Simulation summary

According to PET-OMat-S (machine-learned potential), Zn5STe4 (I4/mmm, tetragonal) has an E_form of -0.22 eV atom⁻¹.
At the r2SCAN meta-GGA level, CsCuH2O2 (C2) (remark: doubtful: it includes the strain energy of another functional's geometry) shows an E_form of -1.02 eV atom⁻¹.
At the PET-OMat-S (machine-learned potential) level, ScGe (scandium monogermanide) (Cmcm, orthorhombic) shows an E_form of -0.83 eV atom⁻¹.
According to PET-OMat-S (machine-learned potential), PbCdSSe (R3m, rhombohedral) has an E_form of -0.47 eV atom⁻¹.
At the PBE+D3(BJ) level, LaTe2 (Pa-3) shows an E_form of -1.01 eV atom⁻¹.
According to r²SCAN+rVV10, AuAg3Sn4 (P2/m, monoclinic) (remark: doubtful: it includes the strain energy of another functional's geometry) has an E_form of 0.00 eV atom⁻¹.
At the SevenNet-l3i5 (machine-learned potential) level, Cd3ZnO4 (Pmm2) shows an E_form of -1.06 eV atom⁻¹.
At the GGA-PBE level, Ho2Hf3CrSb3 (P63/mcm) shows an E_form of -0.36 eV atom⁻¹.
According to rev-vdW-DF2, Sn5MgO6 (P4mm, tetragonal) has an E_form of -1.61 eV atom⁻¹.
At the GGA-PBEsol level, CO2 (P6222) shows an E_form of -0.75 eV atom⁻¹.
According to PBEsol+D3(BJ)-ATM, Mo3TaS8 (P-6m2, hexagonal) has an E_form of -1.11 eV atom⁻¹.
At the GGA-PBEsol level, ZnCdCu4Si2Se8 (Pm, monoclinic) shows an E_form of -0.37 eV atom⁻¹.
At the PET-OMat-S (machine-learned potential) level, BiSb3Se3Te3 (R3m, rhombohedral) (remark: doubtful: it includes the strain energy of another functional's geometry) shows an E_form of -0.19 eV atom⁻¹.
At the PET-OMat-S (machine-learned potential) level, Ru3Pt2Ni3 (P4mm, tetragonal) shows an E_form of 0.02 eV atom⁻¹.
At the r²SCAN+rVV10 level, InB5N5P (P3m1, trigonal) shows an E_form of -0.23 eV atom⁻¹.
At the AM05 level, Zn2C (Pnnm, orthorhombic) shows an E_form of 0.66 eV atom⁻¹.